Calculated properties

formula, system, functional, remark, mean energy of the majority-spin W d level in the conduction band (above the valence band edge) [eV], bottom of the majority-spin W d level in the conduction band (above the valence band edge) [eV], top of the majority-spin W d level in the conduction band (above the valence band edge) [eV], filling of the majority-spin W d level in the conduction band [%], share on W of the majority-spin W d level in the conduction band [%]
R3m-phase InGaZnO4 doped on the Zn site at W/(W + Zn) = 11.1 at.% (1.4×10²¹ W atoms/cm³), "crystal with separate Ga and Zn layers, neutral dopants in a periodic supercell, undoped r2SCAN lattice parameters, C_s site symmetry, without SOC", HSE06 on r²SCAN geometries, not checked against measurements, 5.96, 5.85, 6.00, 0.0, 60